| formula | space group | system | functional | result |
|---|---|---|---|---|
| Mg2Rh10H3 | P-3m1 | element: H | r²SCAN | energy above rivals once emptied of H 12 meV per atom |
| orthorhombic MnGeO₃ | #51 | - | PBEsol+DMFT at 600 K | magnetic ions' share of the states at the poorer edge of the gap by DMFT, taken as 0 if there is no gap or a wide band sets it 0.0 % |
| rhombohedral MgNiFe₂O₆ | #148 | - | r2SCAN+rVV10 | volume 9.6 Å³ per atom |
| monoclinic Mn₇O₆F₂ | #10 | - | r2SCAN+U | density 4.26 g/cm³; energy above competing phases 97 meV/atom |